Calculated properties

BaSr, thin (001)-oriented layer, ≈10 Å thick, Sr → La substitution at the outermost Sr sites
functional: DFT (PBEsol)
theoretical E_gap: 0.00 eV

CaY2InN (space group P4/mmm, tetragonal)
functional: PET-OMAD-S (machine-learned potential)
shear modulus (VRH average): 57.90 GPa
E_VRH: 139.1 GPa
elastic stiffness c11: 153.4 GPa
elastic stiffness c12: 53.87 GPa
elastic stiffness c13: 40.48 GPa
elastic stiffness c33: 128.0 GPa

Hf4TiW (space group Amm2, orthorhombic)
functional: PET-MAD-S 1.6 (machine-learned potential)
transverse wave speed cT in a polycrystalline solid: 1.919 km s⁻¹
Debye temperature from elastic wave velocities: 233.7 K

Ba2Pt4GeSb3 (space group P-4m2, tetragonal)
functional: SevenNet-l3i5 (machine-learned potential)
average volume per atom: 24.2 Å³ per atom

FeSi (space group Pm-3m)
functional: vdW-DF2
density of states within about 0.4 eV of the Fermi energy: 0.459 states/eV per atom

CaNiAgGe (space group P4/nmm, tetragonal)
functional: DFT (PBEsol)
density of states within about 0.2 eV of the Fermi energy: 0.623 states/eV per atom

Sn5S6Se4 (space group Cm, monoclinic)
functional: r2SCAN+D3(BJ)
unit-cell edge length a: 13.78 angstrom
length of lattice vector b: 3.729 angstrom
c: 14.26 angstrom

Y6RuSb2 (space group P-62m, hexagonal), (10-10) slab, d_slab = 7.0 Å
functional: r2SCAN meta-GGA
work function Φ: 2.97 eV